Simulation summary

compound & case & theory & remark & result \\
\hline
wurtzite ZnO(10$\bar{1}$0), initially bare, with O replaced by 2 Cl at 1.5 per nm² & recoil ejection of Zn from the surface, kick along the outward normal to the Zn atom, which has 2 Zn-O and 2 Zn-Cl bonds to the surface and lies 2.85 Å below the highest atom, 1.34 nm² cell at 0 K, one trajectory after a recoil of 13.85 eV, the departing fragment being the kicked atoms with any ligands that hung on them, less any that have broken away & r2SCAN molecular dynamics & - & height of the departing fragment above its starting position at 67.82 fs 3.54 Å; height of the departing fragment above its starting position at 81.35 fs 4.07 Å; height of the departing fragment above its starting position at 93.7 fs 4.51 Å; height of the departing fragment above its starting position at 110.21 fs 5.05 Å; height of the departing fragment above its starting position at 128.18 fs 5.55 Å; height of the departing fragment above its starting position at 147.98 fs 6.03 Å \\
hydroxyl-covered monoclinic ZrO$_{2}$($\bar{1}$11) with a bridging OH density of 4.5 × 10¹⁴ cm⁻² & C atom (bonded to 3 H and N; the higher in binding energy of 2 such) of intact adsorbed 1,3-dimethylimidazol-2-ylidene, at a coverage of 0.75/nm² & r2SCAN ΔSCF on r2SCAN+rVV10 geometries & not checked against measurements; a bond of the surface opens & core-level C 1s binding-energy shift (relative to C bonded to 3 H and N in gaseous IMe) -0.33 eV; initial-state part of the C 1s shift (relative to C bonded to 3 H and N in gaseous IMe) 0.88 eV; final-state (screening) part of the C 1s shift (relative to C bonded to 3 H and N in gaseous IMe) -1.21 eV \\
elementary step SiH$_{3}$Cl* → SiH$_{2}$Cl* + H* on tetragonal MoSi$_{2}$(112) (Si termination) with C$_{6}$H$_{6}$ pre-adsorbed at 1.8 per nm² & supercell area of 1.65 nm² & r2SCAN+rVV10//rev-vdW-DF2 & not checked against measurements; an adsorbed state may be short-lived & reaction energy at infinite separation of the adsorbed species -0.77 eV \\
fluorinated α-Al2O3(0001), with 15.3 bridging F per nm² & band of the symmetric Al-F stretch of F bonded to two Al (mixed with the skeletal bend at Al bonded to three F and three O; one mode per cell), 1.4 nm² surface cell & r2SCAN+rVV10 & not checked against measurements; less sure, as it couples to atoms that were held & IR band intensity per simulation cell (electric field along the surface normal) 740 km/mol \\